{"compound": "InGaZnO4 quenched into the amorphous state at 3 K ps⁻¹", "system": "Ga atom (bonded to 4 O; 1.95 Å from the defect) at an O vacancy (charge +2; the missing O was bonded to 2 Ga and 1 Zn; nearest metals Ga at 1.9 Å, Ga at 2.0 Å, Zn at 2.7 Å, Zn at 2.8 Å and Zn at 3.2 Å)", "method": "HSE06 on r2SCAN geometries", "remark": "such values missed their lab check; a learned potential made the glass", "⁷¹Ga quadrupole coupling C_Q (eQV_zz/h) [MHz]": 17.5}
{"compound": "amorphous Ga2O3", "system": "Ga atom (neighbours O at 1.84, 1.92, 1.97 and 2.02 Å; H at 1.71 Å; nearest metal Ga at 2.87 Å; 1.7 Å from the defect) at an O vacancy holding one H (charge +1; as H on metal; the missing O was bonded to 3 Ga; nearest metals Ga at 1.7 Å, Ga at 1.9 Å, Ga at 2.5 Å, Ga at 3.1 Å and Ga at 3.5 Å)", "method": "LAK on r2SCAN geometries", "remark": "such values missed their lab check; a learned potential made the glass; the sign means little, as η is near 1", "⁷¹Ga quadrupole coupling C_Q (eQV_zz/h) [MHz]": -14.2, "quadrupolar asymmetry": 0.99}